Computed values

3R-LiTiS2 (R-3m) by G0W0@r2SCAN → band narrowing at EF from r2SCAN to G0W0 9 %, width of the occupied bands in r²SCAN-based single-shot GW 1.02 eV, G0W0 quasiparticle weight at the Fermi level (r2SCAN starting point) 0.535
Chevrel-phase YMo6S8 by G0W0@r2SCAN → band narrowing at EF from r2SCAN to G0W0 1 %, width of the occupied bands in r²SCAN-based single-shot GW 6.53 eV, G0W0 quasiparticle weight at the Fermi level (r2SCAN starting point) 0.675
KPb4S5 (C2/m) by G0W0@r2SCAN → band narrowing at EF from r2SCAN to G0W0 -1 %, width of the occupied bands in r²SCAN-based single-shot GW 4.56 eV, G0W0 quasiparticle weight at the Fermi level (r2SCAN starting point) 0.665
Li2CdGe (Fm-3m) by G0W0@r2SCAN → band narrowing at EF from r2SCAN to G0W0 1 %, width of the occupied bands in r²SCAN-based single-shot GW 5.51 eV, G0W0 quasiparticle weight at the Fermi level (r2SCAN starting point) 0.744
Ba3PbBi2O9 (C2/m) by G0W0@r2SCAN → band narrowing at EF from r2SCAN to G0W0 -11 %, width of the occupied bands in r²SCAN-based single-shot GW 9.11 eV, G0W0 quasiparticle weight at the Fermi level (r2SCAN starting point) 0.683
lacunar spinel GaTa4Se8 by G0W0@r2SCAN → band narrowing at EF from r2SCAN to G0W0 -5 %, width of the occupied bands in r²SCAN-based single-shot GW 0.26 eV, G0W0 quasiparticle weight at the Fermi level (r2SCAN starting point) 0.614
KNb4O6 (P4/mmm, No. 123) by G0W0@r2SCAN → band narrowing at EF from r2SCAN to G0W0 -1 %, width of the occupied bands in r²SCAN-based single-shot GW 8.85 eV, G0W0 quasiparticle weight at the Fermi level (r2SCAN starting point) 0.667
Sn5SbTe4 (I4/mmm, No. 139) by G0W0@r2SCAN → band narrowing at EF from r2SCAN to G0W0 -4 %, width of the occupied bands in r²SCAN-based single-shot GW 8.32 eV, G0W0 quasiparticle weight at the Fermi level (r2SCAN starting point) 0.752
TlSn2Se3 (P-3m1, No. 164) by G0W0@r2SCAN → band narrowing at EF from r2SCAN to G0W0 -1 %, width of the occupied bands in r²SCAN-based single-shot GW 8.03 eV, G0W0 quasiparticle weight at the Fermi level (r2SCAN starting point) 0.701
In11S16 (P-4m2) by G0W0@r2SCAN → band narrowing at EF from r2SCAN to G0W0 -6 %, width of the occupied bands in r²SCAN-based single-shot GW 1.29 eV, G0W0 quasiparticle weight at the Fermi level (r2SCAN starting point) 0.658
Cs2TlMgBr6 (Fm-3m, No. 225) by G0W0@r2SCAN → band narrowing at EF from r2SCAN to G0W0 -16 %, width of the occupied bands in r²SCAN-based single-shot GW 5.17 eV, G0W0 quasiparticle weight at the Fermi level (r2SCAN starting point) 0.546
NaNb5Se8 (C2/m) by G0W0@r2SCAN → band narrowing at EF from r2SCAN to G0W0 -2 %, width of the occupied bands in r²SCAN-based single-shot GW 6.81 eV, G0W0 quasiparticle weight at the Fermi level (r2SCAN starting point) 0.664
InO (Pm-3m, No. 221) by G0W0@r2SCAN → band narrowing at EF from r2SCAN to G0W0 -3 %, width of the occupied bands in r²SCAN-based single-shot GW 8.12 eV, G0W0 quasiparticle weight at the Fermi level (r2SCAN starting point) 0.668
Hf2Te3 (P63/mmc, No. 194) by G0W0@r2SCAN → band narrowing at EF from r2SCAN to G0W0 -4 %, width of the occupied bands in r²SCAN-based single-shot GW 7.12 eV, G0W0 quasiparticle weight at the Fermi level (r2SCAN starting point) 0.677
Cs2Hf3Se6 (C2/m, No. 12) by G0W0@r2SCAN → band narrowing at EF from r2SCAN to G0W0 0.00 %, width of the occupied bands in r²SCAN-based single-shot GW 0.64 eV, G0W0 quasiparticle weight at the Fermi level (r2SCAN starting point) 0.646
BaSrZrNbO6 (F-43m, No. 216) by G0W0@r2SCAN → band narrowing at EF from r2SCAN to G0W0 9 %, width of the occupied bands in r²SCAN-based single-shot GW 0.57 eV, G0W0 quasiparticle weight at the Fermi level (r2SCAN starting point) 0.601
La3Ti4O12 (Amm2, No. 38) by G0W0@r2SCAN → band narrowing at EF from r2SCAN to G0W0 -1 %, width of the occupied bands in r²SCAN-based single-shot GW 0.29 eV, G0W0 quasiparticle weight at the Fermi level (r2SCAN starting point) 0.532
Nb3Mo3SnGe (R3, No. 146) by G0W0@r2SCAN → band narrowing at EF from r2SCAN to G0W0 0.00 %, width of the occupied bands in r²SCAN-based single-shot GW 5.79 eV, G0W0 quasiparticle weight at the Fermi level (r2SCAN starting point) 0.724
Sr4Nb3O10 (I4/mmm, No. 139) by G0W0@r2SCAN → band narrowing at EF from r2SCAN to G0W0 5 %, width of the occupied bands in r²SCAN-based single-shot GW 1.28 eV, G0W0 quasiparticle weight at the Fermi level (r2SCAN starting point) 0.616
Hf2PbC MAX phase by G0W0@r2SCAN → band narrowing at EF from r2SCAN to G0W0 -1 %, width of the occupied bands in r²SCAN-based single-shot GW 6.95 eV, G0W0 quasiparticle weight at the Fermi level (r2SCAN starting point) 0.751
SrNb5Se8 (C2/m, No. 12) by G0W0@r2SCAN → band narrowing at EF from r2SCAN to G0W0 -2 %, width of the occupied bands in r²SCAN-based single-shot GW 7.06 eV, G0W0 quasiparticle weight at the Fermi level (r2SCAN starting point) 0.671
SrNbO3 (Pnma, No. 62) by G0W0@r2SCAN → band narrowing at EF from r2SCAN to G0W0 7 %, width of the occupied bands in r²SCAN-based single-shot GW 1.06 eV, G0W0 quasiparticle weight at the Fermi level (r2SCAN starting point) 0.626
Ta4BTe8 (Pbam, No. 55) by G0W0@r2SCAN → band narrowing at EF from r2SCAN to G0W0 -5 %, width of the occupied bands in r²SCAN-based single-shot GW 6.38 eV, G0W0 quasiparticle weight at the Fermi level (r2SCAN starting point) 0.698
Nb3S2 (I4/mmm, No. 139) by G0W0@r2SCAN → band narrowing at EF from r2SCAN to G0W0 5 %, width of the occupied bands in r²SCAN-based single-shot GW 7.67 eV, G0W0 quasiparticle weight at the Fermi level (r2SCAN starting point) 0.716